With GGA-PBE, we obtain for Si₂CSn in Fmm2 (+1% uniaxial deformation along [001]) an energy relative to the unstrained structure of 0.832 meV/atom and a σ_uniaxial (tensile > 0) of 1.430 GPa.

With PET-OMat-S (machine-learned potential), we obtain for Pt in Fm-3m (+2.4% shear strain between [110] and [001]) an energy relative to the unstrained structure of 2.208 meV/atom and a shear stress component of 1.839 GPa.